Calculated properties

At the PET-MAD-S 1.6+D3(BJ) (machine-learned potential) level, a sheet of Hf2Pt2Se7S shows an energy of mixing from HfPtSe4 and HfPtS4 as such sheets of 7.648 meV/atom. At the GGA-PBEsol level, an atomically thin sheet of Hf2Pt2SeS7 shows an energy of mixing from HfPtSe4 and HfPtS4 as such sheets of -17.00 meV/atom.